Computed values

* Ba3Sr2Ca4 [C2/m]: r2SCAN magnetic moment at the Sr site 0.08 μB
* MnRhAl2 [P4/mmm, No. 123]: r2SCAN d ln M/d ln V 2.03, bulk modulus 127 GPa
* PuMnRuSi2 [I-4m2, No. 119]: r2SCAN average Bader volume of Pu 19.8 Å^3, average Bader volume of Mn 12.1 Å^3, average Bader volume of Ru 19.0 Å^3, average Bader volume of Si 16.0 Å^3
* MgRh3C [Pm-3m, No. 221]: r2SCAN (remark: metallic, and in good metals electrons carry most of the heat) K/G 2.11, longitudinal sound velocity 6.39 km s⁻¹, sound velocity vT (shear mode) 3.44 km s⁻¹, average sound velocity 3.84 km s⁻¹, ΘD 485 K, minimal lattice thermal conductivity (k_min) 1.3 W m-1 K-1